DFT results

* amorphous oxide with a metal composition of In:Ga:Zn = 2:1:1, O atom (bonded to 1 In, 1 Ga and 1 Zn; 2.86 Å from the defect) at an O vacancy (charge 0; the missing O was bonded to 2 Ga and 1 Zn; nearest metals Ga at 1.4 Å, Ga at 1.5 Å, Zn at 2.1 Å, Ga at 2.8 Å and Ga at 3.7 Å): HSE06 on r2SCAN geometries (remark: such values missed their lab check; a learned potential made the glass) ¹⁷O quadrupolar coupling constant C_Q 4.43 MHz
* aqueous conversion of [Mg(H3SiO4)(H2O)5]⁺ (octahedral, singlet, ligand bound by 1 O, protonated at O ×3) to [Mg(H3SiO4)(H2O)4]⁺ (trigonal bipyramidal, singlet, ligand bound by 1 O, protonated at O ×3), balanced by liquid water; ligand, in any protonation state: silicate: r2SCAN-D4/SMD//B3LYP-D4 with no outer waters (remark: not checked against measurements) standard Gibbs energy change (ΔG°, 25 °C) 5.9 kJ/mol
* low-density non-crystalline InGaZnO₄ (mass density 5.24 g/cm³), Zn atom (bonded to 4 O; 3.29 Å from the defect) at an O vacancy (charge 0; the missing O was bonded to 2 Ga and 2 Zn; nearest metals Ga at 1.5 Å, Ga at 1.6 Å, Zn at 2.5 Å, Zn at 3.3 Å and Zn at 3.6 Å): r²SCAN (remark: not checked against measurements; a learned potential made the glass; with the core hole its sign may differ) ΔEB(Zn 1s, initial state) with respect to the pristine-film Zn average 0.31 eV, initial-state Zn 1s core-level binding energy shift relative to the same atom in the defect-free structure 0.27 eV
* amorphous oxide of Ga and Zn in the atomic ratio 1:1, O atom (bonded to 1 Ga and 3 Zn; 2.88 Å from the defect) at an O vacancy holding one H (charge -1; as H on metal; the missing O was bonded to 2 Ga and 2 Zn; nearest metals Ga at 1.5 Å, Ga at 1.6 Å, Zn at 1.9 Å, Zn at 2.4 Å and Zn at 2.9 Å): r²SCAN (remark: such values missed their lab check; a learned potential made the glass; metals trap two of the electrons, and in HSE06 such forms are almost never as stable as charge +1) ¹⁷O quadrupolar coupling constant C_Q 3.84 MHz, quadrupole asymmetry parameter η 0.48
* the reaction CHC* → C2* + H* on Si-terminated tetragonal WSi2(112): optB88-vdW//rev-vdW-DF2 (remark: not checked against measurements) reaction energy at infinite separation of the adsorbed species 1.01 eV
* amorphous HfO2 with 6.7 OH per nm², reaction O-H* + Hf(MeCp)2Me(OMe) → O-Hf(MeCp)2Me* + MeOH (Hf(MeCp)2Me(OMe) = methoxo(methyl)bis(methylcyclopentadienyl)hafnium) at a full inhibitor layer of trimethoxy(propyl)silane (bound by Si(nPr)(OMe)3 + H* → SiC5H13O2* + CH4O; 2.5 per nm²), less one molecule per cell,, 1.19 nm² cell: r2SCAN+rVV10 (remark: not checked against measurements; from a constrained structure, not a true saddle; one patch of a glass that a learned potential made; the products lie above the transition state) apparent activation energy relative to the separated reactants 0.51 eV, increase in TS energy caused by the inhibitor, relative to the uninhibited surface, each at its best site 1.22 eV
* an isolated pair of neutral Cr and Ta atoms, lowest electronic state found, relative to the separate atoms: scalar-relativistic Hartree-Fock (remark: not checked against measurements; lacks spin-orbit coupling, which matters here) pair potential V(r) at r = 1 Å 127.6 eV, pair potential V(r) at r = 1.1 Å 77.94 eV, pair potential V(r) at r = 1.2 Å 48.52 eV, pair potential V(r) at r = 1.3 Å 31.03 eV, pair potential V(r) at r = 1.4 Å 20.48 eV, pair potential V(r) at r = 1.5 Å 13.83 eV
* Cu(110) slab, initially bare, with O surface coverage of 16.7 atoms per square nanometre, removal of one surface atom as Cu(g), periodic surface cell, 0.72 nm² in area: RPBE//r2SCAN+rVV10 (remark: not checked against measurements; a rebuilt layer, which a real surface needn't reach; an upper bound; r2SCAN+rVV10's magnetism here may be an artefact) removal energy at the easiest site found, with any ligands taken from the surface 3.33 eV
* amorphous In2O3, In atom (bonded to 5 O; 2.48 Å from the defect) at interstitial H (charge -1; as a hydroxyl; nearest metals In at 2.5 Å, In at 2.5 Å, In at 2.6 Å, In at 2.8 Å and In at 2.8 Å): r²SCAN (remark: not checked against measurements; a learned potential made the glass; it may ionize in a larger cell; metals trap two of the electrons, and in HSE06 such forms are almost never as stable as charge +1; includes a lasting rearrangement of the glass; without the cell's charged background, about 0.2 eV higher per unit of positive charge; with the core hole its sign may differ) ΔEB(In 1s, initial state) with respect to the pristine-film In average -0.15 eV, initial-state In 1s core-level binding energy shift relative to the same atom in the defect-free structure -0.30 eV
* CaPt₅ (space group P6/mmm, hexagonal), structure optimized with r2SCAN: LAK ballistic conductance per unit area across the (0001) plane 0.719 ×10¹⁵ S/m², ballistic conductance per unit area across the (101̄0) plane 0.507 ×10¹⁵ S/m², ballistic conductance per unit area across the (112̄0) plane 0.519 ×10¹⁵ S/m², ballistic conductance per unit area across the (101̄1) plane 0.701 ×10¹⁵ S/m²
* reaction Ru(cod)* → Ru(cyclo[CCH2CH2CHCHCH2CH2CH])* + H* on Ru(0001), cod: 1,5-cyclooctadiene: harmonic transition-state theory on r2SCAN+rVV10//rev-vdW-DF2 (remark: the same calculation in rev-vdW-DF2 missed its lab check on barriers) log10(kf/s⁻¹) at 200 °C 11.7, log10(kf/s⁻¹) at 300 °C 11.9, log10(kf/s⁻¹) at 400 °C 12.0, log10 of the reverse rate coefficient in s⁻¹ per surface site at 300 °C, for unit coverages of the reacting species 6.4
* a-Ta₂O₅ with a surface OH coverage of 4.7 per nm², MoO2Cl2 adsorbed, 1.27 nm² of surface per supercell: transition-state theory on r2SCAN+rVV10 (remark: not checked against measurements; includes a surface proton's move; one patch of a glass that a learned potential made; the slab has a lower form) Arrhenius activation energy of molecular desorption at 250 °C 1.69 eV, log₁₀ of the Arrhenius prefactor for desorption of the intact molecule, in s⁻¹, at 250 °C 18.7, log10(k_des/s⁻¹) for molecular desorption at 150 °C -1.5, log10(k_des/s⁻¹) for molecular desorption at 250 °C 2.4, log10(k_des/s⁻¹) for molecular desorption at 350 °C 5.0, log10(k_des/s⁻¹) for molecular desorption at 450 °C 6.8
* gas-phase dissociation Ir(CO)(CNMe) → Ir(CNMe) + CO, CNMe: methyl isocyanide: PBE0-D3(BJ)//ωB97X-D3(BJ) (remark: not checked against measurements) bond cleavage energy at 0 K 2.45 eV
* α-cristobalite SiO2(101) with 4.9 single silanols per nm², etch step (*NH)2(*O)SiF + HF(g) → (*NH)(*O)SiF2···*NH2 (HF adding across the Si-N back bond; NH in place of two of the site's O neighbours), 1.63 nm² cell: RPBE//r2SCAN+rVV10 (remark: r2SCAN+rVV10 missed its lab check on barriers; a lower path may exist) energy barrier from the adsorbed state 0.85 eV, ETS relative to the separated reactants 0.62 eV, Ea,rev 0.61 eV
* O-site vacancy in amorphous quaternary In–Ga–Zn–O, In:Ga:Zn = 5:1:6, Δμ = 0 relative to ½O₂, EF = CBM, sample 7 with 162 atoms: DD-PBE0 (remark: a learned potential made the glass; not checked against measurements; the highest saddle's energy is only estimated; corrected for the glass's own relaxation) E_f + Em (lowest formation energy, long-range migration barrier), q = +2 3.31 eV
* Mo(110) surface covered by half a monolayer of oxygen on triply coordinated sites in a (2×1) pattern, reaction BuSH → SBu* + H* (by S-H scission, with the H going to the surface's O; BuSH = butanethiol), 1.12 nm² of surface per supercell: r2SCAN+rVV10 bond distance of the new H-O bond in the final state 0.96 Å
* NF₃ on the clean Ti-terminated TiN(111) surface, coverage 1.08 per nm², reacted: split into N (on Ti) and 3 × F (on Ti), 3 F-N bonds opened: rev-vdW-DF2 (remark: the same calculation in r2SCAN+rVV10 missed its lab check; other products may be lower) reactive adsorption energy from the gas (negative if exothermic) -17.06 eV
* 4H-CSi, P-vacancy pair (P(Si)–V(C)), 4H polytype, charge 0, spin 1/2, on the quasi-cubic site of C and the quasi-cubic site of Si, about Cs symmetry, nucleus: C with 4 Si at 1.88 to 1.91 Å, 4.76 Å from the atom with the most spin, mean of 2 alike: PBEsol on HSE06 geometries A_iso(¹³C) 32.2 MHz, axial component b of the carbon-13 hyperfine tensor (A∥ = a + 2b) 4.08 MHz, atomic spin population (Voronoi partitioning) 0.045 electrons
* β-N₄Si₃, Au in an interstitial position, charge -2, spin 1/2, about Cs symmetry, nucleus: Si with 5 N at 1.73 to 2.05 Å, 3.58 Å from the atom with the most spin: r2SCAN on HSE06 geometries (remark: this charge is never the stable one) atomic spin population (Voronoi partitioning) 0.014 electrons
* gaseous NiCp2: PW6B95-D3(BJ)//ωB97X-D3(BJ) (remark: the singlet is spin-contaminated, so the true gap may be twice this) singlet–triplet gap (ES − ET) 38.5 kJ/mol
* gaseous SiHF3, name: trifluorosilane: B2GP-PLYP-D3(BJ)//ωB97X-D3(BJ) (remark: not checked against measurements; the ion is at best metastable) vertical electron detachment energy of the anion 1.79 eV
* c-BN, Si atom occupying a N lattice site: HSE06 (remark: not checked against measurements) luminescence band width at 300 K for capture of an electron by the defect with charge 0 0.72 eV
* polar orthorhombic (Pca21) Hf0.5Zr0.5O2 with S on 3.12% of the anion sites, stress-free, one quasi-random Hf16Zr16O62S2 cell, single domain, axis 1 the long one and 3 along the polarization as counted from fluorite: r²SCAN (remark: not checked against measurements) elastic stiffness C44 78 GPa, elastic stiffness C55 88 GPa, elastic stiffness C66 126 GPa
* B occupying Si sites at the (131) twin plane in C54 TiSi₂, 2.74 nm⁻² solute, setting a < b < c: r²SCAN closest B-Si approach 2.05 Å, closest B-Ti approach 2.40 Å, Bader partial charge on the B solute -1.58 e, Δδn (normal expansion, relative to clean GB) -0.15 Å
* CN adsorbed on the Si-terminated Mo₅Si₃(110) surface: rev-vdW-DF2 nearest surface Mo distance from adsorbate C 2.07 Å, nearest surface Mo distance from adsorbate N 2.42 Å, d(C–N) in the adsorbate 1.20 Å
* the aqueous cleavage of the Si-H bond of Si(OSiH3)3-H (a cluster model of silicon's native oxide) by water (helped by H3PO4), 3 further explicit waters, etchant at 1 mol/L, associative path: ωB97M-V/SMD//B3LYP-D4 (remark: this method missed its lab check; in ωB97M-V/SMD it lies below a neighboring minimum, so is no barrier from that side) Gibbs free energy of the first transition state (Si-O bond formation) relative to the separated reactants at 25 °C 68.8 kJ/mol
* gaseous SiH3(NC4H8)⁺, doublet, cation of: (pyrrolidino)silane: ωB97X-D3(BJ) zero-point energy EZP 3.924 eV
* interstitial Al inside the layer in free-standing monolayer 2H-WSe2: rev-vdW-DF2 (remark: the same atoms are lower as another defect; not checked against measurements) E_form (neutral, fcc Al reference) 4.35 eV
* clean tungsten (110) surface, reaction C5H13O2Si* + H2O → C5H14O3Si + H* at a full inhibitor layer of trimethoxy(propyl)silane (bound by Si(nPr)(OMe)3 → SiC5H13O2* + CH2O* + ½ H2; 2.0 per nm²), lateral cell area 1.48 nm², under 10 Pa of gas: transition-state theory on optB88-vdW//r2SCAN+rVV10 (remark: r2SCAN+rVV10 missed its lab check on layers' densities and losses; a lower path may exist; other bonds change too; the loss may only thin the layer; the reference surface relaxed to a lower form; with estimated vibrations) log10(net TOF / s⁻¹) at 150 °C, without competing reactions -8.8, log10(net TOF / s⁻¹) at 250 °C, without competing reactions -7.0, log10(net TOF / s⁻¹) at 350 °C, without competing reactions -5.7, log10(net TOF / s⁻¹) at 450 °C, without competing reactions -4.8
* F⁻-induced Ge–Si bond scission in the SiGe model cluster Ge(SiH₃)F₂-SiH₃ in water, with 3 extra explicit water molecules and 1 M etchant, via an associative route: ωB97M-V/SMD//B3LYP-D4 (remark: this method missed its lab check) electronic complexation energy (reactant complex minus separated reactants) -43.4 kJ/mol, electronic energy ΔE of the first TS (formation of the germanium-fluorine bond) with the isolated reactants as zero -38.8 kJ/mol, electronic energy of INT1 (adduct) relative to the isolated reactants -67.4 kJ/mol, ΔE‡_elec (separated reactants → TS2, Ge–O bond formation) -6.4 kJ/mol, ΔE_elec of INT2 (adduct) vs. separated reactants -10.6 kJ/mol, relative electronic energy of TS3 (Ge-Si scission, separated reactants set to zero) 65.7 kJ/mol
* one Cu atom on free-standing monolayer 1H-MoS2 with a 21.8° tilt boundary of pentagons and heptagons, with Mo-Mo bonds: RPBE on r2SCAN+rVV10 geometries (remark: not checked against measurements; leaving the opening costs more) penetration barrier through the sheet from the landing site 1.31 eV, penetration barrier through the sheet from the most stable site 1.27 eV
* polar orthorhombic (Pca21) ZrO2 with Be on 6.25% of the cation sites and compensating vacancies on 3.12% of the O sites, stress-free, one quasi-random Zr30Be2O62 cell: HSE06 orientationally averaged static dielectric constant, clamped cell 22.9, κ along the long axis a (static, fixed strain) 20.0, static dielectric tensor component ε22 at constant strain 24.2, static dielectric constant parallel to the polarization axis c at constant strain 24.6